First-principles data

orthorhombic Sc₃Bi₂Se (space group Fddd, No. 70) | DFT (r2SCAN) | shear modulus 41 GPa | Young modulus 103 GPa
monoclinic Bi₃₁TcAs₁₆TeS₃₁ (space group Pm, No. 6) | r2SCAN+rVV10 | shear modulus 21 GPa | Young modulus 53 GPa